Ge1 O3 Ti1, Al-for-Ge substitution in a sheet, 1 in 6 / HSE03 / computed widest gap near the Fermi level 2.135 eV / computed gap between filled and empty levels 0.082 eV / net spin moment of the cell 1 μB / largest spin moment on one atom 0.154 μB